transition-state theory on optB88-vdW//r2SCAN+rVV10 run on a-SiO₂ with an OH site density of 4.1 sites/nm², reaction Ru(tmm)(CO)3 → Ru(tmm)(CO)2* + CO (Ru(tmm)(CO)3 = tricarbonyl(trimethylenemethane)ruthenium) at a full inhibitor layer of (tert-butyl)(dimethylamino)dimethylsilane (bound by SiMe2(tBu)(NMe2) + H* → SiC6H15* + C2H7N; 2.1 per nm²), in-plane cell area 1.45 nm², pressure of the gas 10 Pa (remark: not checked against measurements; from a constrained structure, not a true saddle; one patch of a glass that a learned potential made; the slab has a lower form; with estimated vibrations) finished: Arrhenius activation energy of the reaction from the adsorbed state at 250 °C = 2.09 eV, log10 of the forward rate constant from the adsorbed state (s⁻¹) at 250 °C = -8.2, log10 γ (γ = reaction probability per collision) at 250 °C = -18.4